{"compound": "amorphous indium gallium oxide with an atomic In:Ga ratio of 2:1", "system": "O atom (bonded to 3 In; 2.97 Å from the defect) at an O vacancy holding one H (charge +1; as H on metal; the missing O was bonded to 2 In and 1 Ga; nearest metals Ga at 2.0 Å, In at 2.1 Å, In at 2.2 Å, In at 3.4 Å and In at 3.6 Å)", "method": "LAK on r2SCAN geometries", "remark": "such values missed their lab check; a learned potential made the glass; includes a lasting rearrangement of the glass", "nuclear quadrupole coupling constant C_Q of ¹⁷O [MHz]": 5.58}
{"compound": "pristine (010) facet of β-phase Ga2O3", "system": "surface Ga atom (bonded to 5 O, and to O of the adsorbate; 1.6 Å below the adsorbate-free surface's top heavy atom) beside intact adsorbed HCOOH, surface concentration Γ = 0.73 nm⁻²", "method": "HSE06 ΔSCF on r2SCAN+rVV10 geometries", "remark": "its lab check passed, but had no case like this; the surface is metastable, as it has a lower form; its calibration, in a metal, may not carry over; at best metastable, as a reacted form is lower; a bond of the surface opens", "BE(Ga 2p3/2) relative to E_vac of the surface prior to adsorption (single-line experimental calibration) [eV]": 1123.28}
{"compound": "tetragonal SrTiO3", "system": "substitutional Co impurity at the Ti site, net spin moment: 3 μB for charge 0, 4 μB for charge -1, metastable defect configuration for charge 0", "method": "DFT-HSE06", "remark": "depends on the cell's size; may include a distortion of the host itself; from an extrapolated curve; such barriers missed their lab check, and real ones can be far lower", "Marcus-theory energy barrier to electron capture, initial charge 0 [eV]": 0.45, "ΔEb for hole capture, q = -1 (classical, from potential energy curves along the configuration coordinate) [eV]": 0.08, "Marcus barrier for hole capture in charge state -1 [eV]": 0.08}
{"compound": "H-decorated •Ge≡Ge_3 center in the near-interface region of a GeO2/Ge(001) stack", "system": "1.4 angstroms inside the germanium from interface 2", "method": "DFT-r2SCAN", "remark": "one site in one model; a lower structure may be missing; not checked against measurements", "E(products) − E(reactants) for passivation by atom exchange with molecular H2, with εF at germanium midgap [eV]": -0.29}
{"compound": "Si(111), with one H on each top Si atom, after adsorbing 3.5 H per nm²", "system": "removal of one surface atom as SiH3(g), 1.15 nm² cell", "method": "HSE06//r2SCAN+rVV10", "remark": "not checked against measurements; a rebuilt layer, which a real surface needn't reach; an upper bound", "lowest-energy removal cost among the sites examined, any ligands taken off the surface [eV]": 2.93}
{"compound": "Al_Ga defect near the interface between amorphous HfO2 and the amorphous InGa3Zn2O8 beneath it", "system": "0.6 Å into the amorphous InGa3Zn2O8 from interface 2, at a site bonded to 4 O, Fermi level at the VBM of amorphous InGa3Zn2O8, against fcc Al and α-Ga", "method": "DFT-r2SCAN", "remark": "one site in one model; not checked against measurements", "formation energy of the 0 charge state [eV]": -2.79}
{"compound": "CH3CH(CH3)OH adsorbed on Rh(111) precovered with 1.9 (EtCp) per nm²", "system": "1.57 nm² cell", "method": "RPBE//rev-vdW-DF2", "remark": "the same calculation in rev-vdW-DF2 missed its lab check on clean surfaces; the clean surface's cell may differ in width; it binds differently on the clean surface", "E_ads − E_ads(clean surface), positive if weaker [eV]": 0.00}
{"compound": "cubic BAs", "space_group": "F-43m", "system": "complex of a vacancy on the B sublattice and a H interstitial, charge 0, C3v symmetry, local vibrational mode: the highest of 2, mainly a stretch of As-H", "method": "DFT-r2SCAN", "Δω_harm (H→D at the defect) [cm^-1]": -614.4, "ratio of harmonic wavenumbers before and after replacing the H atom in the defect with deuterium": 1.404}